First-principles data

compound  case  theory  remark  position of the +1/0 charge transition level relative to the valence-band maximum of 4H-SiC [eV]
threefold-coordinated C atom with one dangling bond and three Si neighbours, near the interface between SiO2 and the polar (0001) and (000-1) faces of 4H-SiC (model no. 3)  in the 4H-SiC, 0.9 Å away from interface 2 with SiO2, C face (000-1)  HISS  one site in one model; one charge is only metastable; the same calculation in HSE06 failed its lab check  -0.11